DFT results

r²SCAN gives Co at the Σ7 (321)[-111] symmetric tilt grain boundary in bcc W (one solute atom per 0.94 nm²) (remark: this method missed its lab check) a segregation energy from a substitutional site in bulk W (negative if bound) (most stable site) of -1.01 eV.